Calculated properties

Task: estimate the r2SCAN+rVV10 result for an O vacancy near the interface of amorphous HfO2 on monolayer WSe2 (2.0 Å into the amorphous HfO2 from interface 1, total charge +1, reaction: H in the O vacancy → the vacancy + H on a nearby anion) (remark: one path at one site in one model; not checked against measurements).
Answer: forward barrier 2.70 eV, reverse barrier 0.41 eV and reaction energy (final less initial state) 2.29 eV

Task: estimate the r2SCAN meta-GGA result for a regular Zn-O bond near the interface of amorphous SiO2 on amorphous InGaZnO4 (model 2) (0.1 Å into the amorphous SiO2 from interface 1, total charge 0, reaction: Zn-O + H2O → Zn-OH + H-O) (remark: one path at one site in one model; the start is hardly a minimum; not checked against measurements).
Answer: forward barrier 0.03 eV and reaction energy (final less initial state) -0.63 eV

Task: estimate the HISS result for non-defect O atom near the interface of a-In<sub>3</sub>GaZn<sub>2</sub>O<sub>8</sub> with an a-HfO<sub>2</sub> overlayer (2.0 Å into the amorphous HfO2 from interface 1, total charge +1, reaction: O-H → H on another O, sought towards the channel's middle) (remark: one path at one site in one model; a higher saddle may be missing; more than one step, with one saddle converged; not checked against measurements).
Answer: forward barrier 1.19 eV

Q: What does LC-ωPBE give for a Si dangling bond (backed by two C and one N) near the interface of nitrided SiO2 on 4H-SiC(11-20) (0.6 Å into the 4H-SiC from interface 1, total charge 0, reaction: Si• + NH3 → Si-NH2 + H) (remark: one path at one site in one model; the bonds that change differ from those named; not checked against measurements)?
A: The forward barrier is 1.37 eV, the reverse barrier is 0.54 eV and the reaction energy (final less initial state) is 0.84 eV.

Q: What does HISS give for a Si dangling bond (backed by three Si, a model of the Pb1 centre) near the interface of SiO<sub>2</sub> on a Si(001) substrate (model #2) (1.1 Å into the Si from interface 2, total charge -1, reaction: Si-H + H in a bond of the channel → bare Si + H2) (remark: one path at one site in one model; the bonds that change differ from those named; the same calculation in HSE06 missed its lab check)?
A: The forward barrier is 0.83 eV, the reverse barrier is 0.82 eV and the reaction energy (final less initial state) is 0.00 eV.

Q: What does r2SCAN meta-GGA give for O vacancy near the amorphous Al<sub>2</sub>O<sub>3</sub>/amorphous In<sub>3</sub>GaZn<sub>2</sub>O<sub>8</sub> interface (6.7 Å into the amorphous In3GaZn2O8 from interface 2, total charge +1, reaction: H in the O vacancy → the vacancy + H on a nearby anion) (remark: one path at one site in one model; not checked against measurements)?
A: The forward barrier is 0.60 eV.

Task: estimate the RPBE result for an N dangling bond (backed by two Si and one Ga) near the interface of Si3N4 on the polar faces of GaN (1.3 Å into the amorphous Si3N4 from interface 1, the Ga face, (0001), of GaN against Si3N4, total charge 0, reaction: N• + H2 → N-H + H) (remark: one path at one site in one model; the start was held apart, and is no minimum; the H2 is bound to the site; the released atom ends up bonded, not free; a doubtful saddle; no saddle lies above both ends; not checked against measurements).
Answer: forward barrier 0.00 eV

Q: What does HSE06 hybrid DFT give for a Si DB (back bonds: 2 Ge, 1 O) near the HfO<sub>2</sub>/SiO<sub>2</sub>/Si<sub>0.75</sub>Ge<sub>0.25</sub>(001) interface (Si<sub>0.75</sub>Ge<sub>0.25</sub> pseudomorphic to Si) (0.4 Å into the Si0.75Ge0.25 from interface 4, the lower (001) face of Si0.75Ge0.25 against SiO2, total charge 0, reaction: Si-F + H2O → Si-OH + HF) (remark: one path at one site in one model; the molecule starts bonded to another atom; not checked against measurements)?
A: The forward barrier is 2.49 eV and the reaction energy (final less initial state) is 2.06 eV.

Task: estimate the HISS result for O vacancy near the amorphous HfO<sub>2</sub>/amorphous SiO<sub>2</sub> interface (2.7 Å into the amorphous HfO2 from interface 1, total charge +1, reaction: H in the O vacancy → the vacancy + H on a nearby anion) (remark: one path at one site in one model; not checked against measurements).
Answer: forward barrier 3.34 eV, reverse barrier 0.31 eV and reaction energy (final less initial state) 3.03 eV

Task: estimate the HISS result for a regular O atom near the interface of amorphous SiO2 on β-Ga2O3(-201) (1.2 Å into the β-Ga2O3 from interface 2, total charge +1, reaction: O-H → H on another O, sought towards the channel's middle) (remark: one path at one site in one model; not checked against measurements).
Answer: forward barrier 0.94 eV, reverse barrier 1.24 eV and reaction energy (final less initial state) -0.30 eV

Q: What does r2SCAN meta-GGA give for O vacancy near the amorphous Al<sub>2</sub>O<sub>3</sub>/amorphous InGaZn<sub>4</sub>O<sub>7</sub> interface (0.7 Å into the amorphous Al2O3 from interface 1, total charge +2, reaction: H in the O vacancy + H on a nearby anion → the vacancy + H2) (remark: one path at one site in one model; the reactants have a lower arrangement; not checked against measurements)?
A: The forward barrier is 0.02 eV and the reaction energy (final less initial state) is -0.62 eV.

Q: What does HSE06 hybrid DFT give for a near-interface Si dangling bond with three O back-bonds at SiO<sub>2</sub>/Si-strained Si<sub>0.75</sub>Ge<sub>0.25</sub>(110) (4.3 Å into the amorphous SiO2 from interface 2, total charge 0, reaction: Si• + HF → Si-F + H) (remark: one path at one site in one model; not checked against measurements)?
A: The forward barrier is 0.80 eV, the reverse barrier is 1.73 eV and the reaction energy (final less initial state) is -0.93 eV.

Task: estimate the HISS result for a Ge dangling bond (backed by two Ge and one Si) near the interface of SiO2 on relaxed Si0.25Ge0.75(001) (0.5 Å into the Si0.25Ge0.75 from interface 2, total charge +1, reaction: Ge-H + H on an anion → bare Ge + H2) (remark: one path at one site in one model; the same calculation in HSE06 missed its lab check).
Answer: forward barrier 0.78 eV, reverse barrier 0.48 eV and reaction energy (final less initial state) 0.30 eV

Q: What does HISS give for near-interfacial oxygen vacancy in the GeO<sub>2</sub>/Ge(001) system (0.6 Å into the amorphous GeO2 from interface 1, total charge +1, reaction: among the atoms of Ge-H-Ge, a step that breaks Ge-H and forms Ge-Ge and O-H) (remark: one path at one site in one model; a more direct path may be much lower; an end point may not be fully relaxed; may include a change elsewhere in the stack; more than one step, with one saddle converged; not checked against measurements)?
A: The forward barrier is 1.55 eV.

Q: What does RPBE give for O vacancy near the amorphous HfO<sub>2</sub>/amorphous Al<sub>2</sub>O<sub>3</sub> interface (1.9 Å into the amorphous HfO2 from interface 1, total charge 0, reaction: the O vacancy + H2 → 2 H on its cations) (remark: one path at one site in one model; not checked against measurements)?
A: The forward barrier is 0.09 eV, the reverse barrier is 1.22 eV and the reaction energy (final less initial state) is -1.13 eV.

Task: estimate the HSE06 hybrid DFT result for an As dangling bond backed by one As atom, one Ga atom and one In atom near the Al<sub>2</sub>O<sub>3</sub> interface with the As-terminated (001) face of In<sub>0.5</sub>Ga<sub>0.5</sub>As (1.3 Å into the In0.5Ga0.5As from interface 1, the upper As-terminated (001) face of In0.5Ga0.5As against Al2O3, total charge 0, reaction: As-H + HF → As-F + H2) (remark: one path at one site in one model; an end point may not be fully relaxed; more than one step, with one saddle converged; the path dips below its start; not checked against measurements).
Answer: forward barrier 1.50 eV

Task: estimate the HISS result for an O vacancy near the interface of amorphous Al2O3 on bixbyite In2O3(001) (4.7 Å into the bixbyite In2O3 from interface 1, total charge +1, reaction: H in the O vacancy → the vacancy + H on a nearby anion) (remark: one path at one site in one model; not checked against measurements).
Answer: forward barrier 1.88 eV, reverse barrier 0.92 eV and reaction energy (final less initial state) 0.97 eV

Q: What does r2SCAN meta-GGA give for host Ga-O bond close to the interface of an amorphous Al<sub>2</sub>O<sub>3</sub> film on amorphous InGa<sub>3</sub>Zn<sub>2</sub>O<sub>8</sub> (0.9 Å into the amorphous InGa3Zn2O8 from interface 2, total charge 0, reaction: Ga-O + H2O → Ga-OH + H-O) (remark: one path at one site in one model; the reactants have a lower arrangement; not checked against measurements)?
A: The forward barrier is 0.18 eV and the reaction energy (final less initial state) is -0.64 eV.

Task: estimate the RPBE result for Si dangling bond with two Si and one O back bonds near the interface of Si(001) with a HfO<sub>2</sub>/SiO<sub>2</sub> stack (0.6 Å into the Si from interface 1, the upper (001) face of Si against SiO2, total charge 0, reaction: Si• + H2O → Si-OH + H) (remark: one path at one site in one model; the released atom ends up bonded, not free; an end point may not be fully relaxed; not checked against measurements).
Answer: forward barrier 1.97 eV, reverse barrier 0.59 eV and reaction energy (final less initial state) 1.39 eV

Task: estimate the HSE06 hybrid DFT result for O vacancy near the amorphous HfO<sub>2</sub>/amorphous InGaZnO<sub>4</sub> interface (0.5 Å into the amorphous InGaZnO4 from interface 2, total charge +2, reaction: H in the O vacancy + H on a nearby anion → the vacancy + H2) (remark: one path at one site in one model; the reactants have a lower arrangement; not checked against measurements).
Answer: forward barrier 0.62 eV and reaction energy (final less initial state) 0.39 eV

Q: What does r2SCAN meta-GGA give for O vacancy near the amorphous Al<sub>2</sub>O<sub>3</sub>/amorphous InGaZnO<sub>4</sub> interface (5.1 Å into the amorphous Al2O3 from interface 1, total charge +1, reaction: H in the O vacancy → the vacancy + H on a nearby anion) (remark: one path at one site in one model; not checked against measurements)?
A: The forward barrier is 2.39 eV, the reverse barrier is 0.60 eV and the reaction energy (final less initial state) is 1.80 eV.

Task: estimate the HISS result for a vacant N site near the interface of Si<sub>3</sub>N<sub>4</sub> on both polar faces of Al<sub>0.25</sub>Ga<sub>0.75</sub>N (1.2 Å into the amorphous Si3N4 from interface 1, the metal face, (0001), of Al0.25Ga0.75N against Si3N4, total charge +2, reaction: H in the N vacancy → the vacancy + H on a nearby anion) (remark: one path at one site in one model; a higher saddle may be missing; more than one step, with one saddle converged; not checked against measurements).
Answer: forward barrier 2.63 eV

Task: estimate the RPBE result for a Si dangling bond (backed by two N and one O) near the interface of Si4O5N2 on Si(001) (4.1 Å into the amorphous Si4O5N2 from interface 1, total charge 0, reaction: Si• + HCl → Si-Cl + H) (remark: one path at one site in one model; the released atom ends up bonded, not free; a doubtful saddle; no saddle lies above both ends; not checked against measurements).
Answer: forward barrier 0.00 eV

Task: estimate the r2SCAN meta-GGA result for a Si3≡Si• dangling bond near the Al<sub>2</sub>O<sub>3</sub>/Si(001) interface (0.9 Å into the Si from interface 1, the upper (001) face of Si against Al2O3, total charge 0, reaction: Si-H → bare Si + H in a nearby bond) (remark: one path at one site in one model; the same calculation in HSE06 missed its lab check).
Answer: forward barrier 1.90 eV

Task: estimate the r2SCAN meta-GGA result for a Ge dangling bond (backed by two Ge and one O) near the interface of Al2O3 on Ge(001) (0.3 Å into the Ge from interface 2, the lower (001) face of Ge against Al2O3, total charge +1, reaction: among the atoms of Ge-H + H in a bond of the channel, a step that breaks Ge-H, Ge-H, Ge-H and O-Al and forms Ge-H, Ge-Ge and O-H) (remark: one path at one site in one model; a more direct path may be much lower; more than one step, with one saddle converged; not checked against measurements).
Answer: forward barrier 0.29 eV and reverse barrier 2.35 eV

Q: What does HISS give for a dangling bond of C3≡Si• type near the Al<sub>2</sub>O<sub>3</sub>/4H-SiC(0001) interface (0.9 Å into the 4H-SiC from interface 1, the Si face, (0001), of 4H-SiC against Al2O3, total charge +1, reaction: Si-H + H on an anion → bare Si + H2) (remark: one path at one site in one model; the H2 is bound to the site; a doubtful saddle; no saddle lies above both ends; the same calculation in HSE06 missed its lab check)?
A: The forward barrier is 1.30 eV.

Q: What does HISS give for an O vacancy close to the o-Hf<sub>0.5</sub>Zr<sub>0.5</sub>O<sub>2</sub>(100)/a-SiO<sub>2</sub> heterointerface (0.7 Å into the orthorhombic Hf0.5Zr0.5O2 from interface 1, total charge +1, reaction: H in the O vacancy → the vacancy + H on a nearby anion) (remark: one path at one site in one model; not checked against measurements)?
A: The forward barrier is 3.15 eV, the reverse barrier is 0.47 eV and the reaction energy (final less initial state) is 2.68 eV.

Q: What does RPBE give for an O vacancy close to the o-Hf<sub>0.5</sub>Zr<sub>0.5</sub>O<sub>2</sub>(100)/a-Al<sub>2</sub>O<sub>3</sub> heterointerface (0.0 Å into the amorphous Al2O3 from interface 1, total charge 0, reaction: among the atoms of the O vacancy + H2, a step that breaks Al-H and Al-H and forms Zr-H and Hf-H) (remark: one path at one site in one model; a more direct path may be much lower; a higher saddle may be missing; more than one step, with one saddle converged; not checked against measurements)?
A: The forward barrier is 1.03 eV.

Task: estimate the HISS result for V_O near the Al<sub>2</sub>O<sub>3</sub>/GaN(0001) interface (4.8 Å into the amorphous Al2O3 from interface 1, the Ga face, (0001), of GaN against Al2O3, total charge +1, reaction: H in the O vacancy → the vacancy + H on a nearby anion) (remark: one path at one site in one model; not checked against measurements).
Answer: forward barrier 2.32 eV, reverse barrier 1.41 eV and reaction energy (final less initial state) 0.91 eV

Task: estimate the r2SCAN meta-GGA result for a Si3≡Si• dangling bond near the HfO<sub>2</sub>/Si(001) interface (0.6 Å into the Si from interface 1, the upper (001) face of Si against HfO2, total charge 0, reaction: among the atoms of Si• + HF, a step that breaks Si-Si, Hf-F and O-H and forms Si-F, Si-H and O-Hf) (remark: one path at one site in one model; a more direct path may be much lower; an end point may not be fully relaxed; more than one step, with one saddle converged; not checked against measurements).
Answer: forward barrier 1.40 eV

Task: estimate the r2SCAN meta-GGA result for an O vacancy near the interface of amorphous HfO2 on amorphous InGa3Zn2O8 (5.5 Å into the amorphous HfO2 from interface 2, total charge +1, reaction: H in the O vacancy → the vacancy + H on a nearby anion) (remark: one path at one site in one model; not checked against measurements).
Answer: forward barrier 2.25 eV, reverse barrier 0.22 eV and reaction energy (final less initial state) 2.03 eV